According to ωB97M-V/C-PCM//B3LYP-D4, Ge-Ge bond cleavage in GeH(GeH3)(OH)-GeH3 (a cluster model of germanium) by NH2O⁻ in aqueous solution (1 M etchant, 3 more waters treated explicitly, associative channel) (remark: this method missed its lab check; the vibrations don't confirm a saddle) has a ΔG_TS2 (Ge-Ge breaking, T = 25 °C, relative to the free reactants) of 47.3 kJ/mol. At the PBE0-D3(BJ)/SMD//B3LYP-D4 level, Si–Ge bond cleavage in Si(GeH3)3-GeH3 (a cluster model of SiGe) by NH2O⁻ in aqueous solution (1 M etchant, 3 more waters treated explicitly, associative channel) (remark: this method missed its lab check; no saddle was found, so a constrained structure stands in for it) shows a ΔG of TS2 vs. separated reactants (Si–Ge cleavage, 25 °C) of 51.8 kJ/mol.